{"compound": "Mo₃S₁₄Se₂₄W₄", "space_group": "P3", "method": "HSE06+D3", "computed VBM–CBM gap [eV]": 1.74}
{"compound": "As₂Se₇Sr₁₀", "space_group": "P2₁/c", "method": "r²SCAN", "shear modulus [GPa]": 25, "elastic modulus [GPa]": 62}
{"compound": "Mo₃O₄", "space_group": "I4₁/amd", "method": "r2SCAN+U", "mass per unit volume [g/cc]": 6.54, "energy relative to competing phases [meV/atom]": 211}
{"compound": "AlCoTe", "space_group": "C2/m", "method": "r2SCAN+rVV10", "K0 [GPa]": 38}
{"compound": "Mo₃STe₃", "space_group": "R3̄", "method": "r²SCAN", "computed VBM–CBM gap [eV]": 0.00}
{"compound": "BaCs₇Pd₁₂S₁₆", "space_group": "Cm", "method": "r²SCAN", "mass per unit volume [g/cc]": 4.98, "energy relative to competing phases [meV/atom]": 36, "cohesive energy [eV per atom]": 3.78, "density of states at the Fermi energy [per eV per atom]": 0.22}
{"compound": "HgTe₄Zn₃(102)", "space_group": "I4̄2m", "method": "r2SCAN+rVV10", "ionization potential [eV]": 5.32}
{"compound": "K5SbH3I", "space_group": "P4mm", "method": "r2SCAN+rVV10", "V/N [A^3/atom]": 29.6}
{"compound": "Tl12SiO4(TeO3)4", "space_group": "I-43m", "method": "r²SCAN", "magnetic moment [μB per atom]": 0.00}
{"compound": "Cd₃CsPt₂", "space_group": "P6/mmm", "method": "r²SCAN", "mass per unit volume [g/cc]": 9.36, "cohesive energy [eV per atom]": 2.83, "density of states at the Fermi energy [per eV per atom]": 0.32}
{"compound": "LiNbO₅Si", "space_group": "Cmme", "method": "GGA-PBEsol", "magnetic moment [μB per atom]": 0.00}
{"compound": "Al₄O₁₂ScY₃", "space_group": "Pm", "method": "HSE", "computed smallest direct gap [eV]": 6.71}
{"compound": "CaLaN3", "space_group": "Cm", "method": "r²SCAN", "largest local moment [μB]": 0.22, "magnetic polarization J [T]": 0.00, "energy advantage of parallel spin alignment over the best alternative arrangement [meV per magnetic atom]": -36}
{"compound": "Ba3(O2)7", "space_group": "Cmmm", "method": "GGA-PBEsol", "mass per unit volume [g/cc]": 4.30, "energy relative to competing phases [meV/atom]": 27, "density of states at the Fermi energy [per eV per atom]": 0.19}
{"compound": "Ge₂I₆Zn", "space_group": "Cm", "system": "gallium dopant on a germanium site (Ga_{Ge})", "method": "r2SCAN, against HSE06's band edges", "donor level below the CBM [eV]": 1.78, "energy separation between the deepest defect level and the nearest band edge [eV]": 1.10, "energy of the defect's acceptor level (E_VBM = 0) [eV]": 1.10}
{"compound": "AsHf₃Si₄Te", "space_group": "Pmmn", "method": "r²SCAN", "V/N [A^3/atom]": 18.9}
{"compound": "Ag₂CdSe₂SnTe₂(001)", "space_group": "Fmm2", "method": "r2SCAN+rVV10", "surface energy [J/m^2]": 0.33}
{"compound": "NiGaSn", "space_group": "P4/nmm", "method": "r²SCAN", "magnetic moment [μB per atom]": 0.00}
{"compound": "Be₆Mg₂PoTe₇", "space_group": "P4̄m2", "method": "r2SCAN+rVV10", "computed smallest direct gap [eV]": 2.16}
{"compound": "HfMo₂O₈", "space_group": "P3̄1c", "method": "r2SCAN+rVV10", "magnetic moment [μB per atom]": 0.00}
{"compound": "Al₃IrTa₂", "space_group": "P6₃/mmc", "method": "r²SCAN", "V/N [A^3/atom]": 15.2}
{"compound": "Hf₄KN₉Nb₂", "space_group": "C2/m", "method": "r²SCAN", "formation energy from the elements [eV per atom]": -1.49}
{"compound": "Ir₂N₃Ti₄", "space_group": "R3̄m", "method": "r²SCAN", "V/N [A^3/atom]": 11.6}
{"compound": "C₂Nb₂Zr", "space_group": "Immm", "method": "r²SCAN", "mass per unit volume [g/cc]": 7.06, "energy relative to competing phases [meV/atom]": 14, "cohesive energy [eV per atom]": 7.50, "density of states at the Fermi energy [per eV per atom]": 0.29}